Calculated properties

quartz-type GeO2, Al–H defect pair (Al_Ge–H_i), charge 0 by DFT-r2SCAN → Bader charge of Ge (one atom 3.1 Å from the defect's centre) 2.51 e, Bader charge of O (one atom 3.2 Å from the defect's centre) -1.27 e, Bader charge of O (one atom 3.4 Å from the defect's centre) -1.26 e, Bader charge of O (one atom 3.5 Å from the defect's centre) -1.26 e, Bader charge of Ge (one atom 3.9 Å from the defect's centre) 2.51 e, Bader charge of Ge (one atom 4.0 Å from the defect's centre) 2.51 e
Ge, Sb-vacancy complex (Sb_Ge–Va_Ge), at the measured lattice, charge -3, atom: Ge with 3 Ge at 2.45 to 2.46 Å and 1 Sb at 2.66 Å, 2.7 Å from the defect by DFT-r2SCAN → Bader charge of Ge (ground state) -0.06 e, change in the Bader charge of Ge (from the perfect crystal) -0.06 e